When a surface Hf atom (bonded to 4 F and 4 O; 2.3 Å below the adsorbate-free surface's top heavy atom) beside intact adsorbed iPrOH on fluorinated monoclinic HfO₂(-111) surface (18.3 F/nm²) (coverage = 0.76/nm2) is calculated with HSE06 ΔSCF on r²SCAN+rVV10 geometries (remark: its lab check passed, but had no case like this; the surface is metastable, as it has a lower form; a bond of the surface opens; less sure for a transition metal in a compound), the Hf 4f7/2 chemical shift referenced to the substrate's own Hf 4f7/2 line is 1.06 eV.